DFT results

tetragonal Ni₈ReCr (P4/m, #83) by MACE-MPA-0 (machine-learned potential) → V/N 11.4 Å3/atom
monoclinic ordered Ga₀.₂₅Sc₀.₂₅In₀.₅N (Cm, #8) by DFT-r2SCAN → V/N 11.5 Å3/atom